When Hg3GeO2F6 (P-3m1) is calculated with HSE06+D3, the formation energy is -1.65 eV per atom.

We ran DFT-r2SCAN on CuGa8(BF4)7F4 (P1) and found that its formation energy is -2.52 eV per atom.

When Li2CuF4 (Pc) is calculated with DFT-r2SCAN, the formation energy is -2.58 eV per atom.

When YZr3N4 (R-3m) is calculated with DFT-r2SCAN, the formation energy is -1.95 eV per atom.

When HfNb3C4 (R-3m) is calculated with DFT-r2SCAN, the formation energy is -0.76 eV per atom.

We ran DFT-r2SCAN on langasite-type La3Ga5HfO14 and found that its formation energy is -2.89 eV per atom.

When LiAlSe2 (Pna21) is calculated with r2SCAN+rVV10, the formation energy is -1.25 eV per atom.

We ran r2SCAN+rVV10 on CuGa3As2Te2 (P-4m2) and found that its formation energy is -0.36 eV per atom.

When FeCo6Al5 (Cmmm) is calculated with DFT-r2SCAN, the formation energy is -0.46 eV per atom.

When CaBi6O4(PO4)4 (P-1) is calculated with r2SCAN+rVV10, the formation energy is -2.16 eV per atom.

When Rb2NaCeF6 (Fm-3m) is calculated with r2SCAN+U, the formation energy is -3.53 eV per atom.

We ran r2SCAN+rVV10 on SnSbTe3 (P21/m) and found that its formation energy is -0.17 eV per atom.